According to r2SCAN, monoclinic Ag2Au3Ga2 (C2/m, no. 12) has a number of electrons in occupied 4d states per Ag atom of 9.8, a band center ε_4d − EF of occupied Ag states of -4.92 eV, a number of electrons in occupied 5d states per Au atom of 9.7, a band center ε_5d − EF of occupied Au states of -4.96 eV, a number of electrons in occupied 4s states per Ga atom of 1.5 and a band center ε_4s − EF of occupied Ga states of -6.40 eV.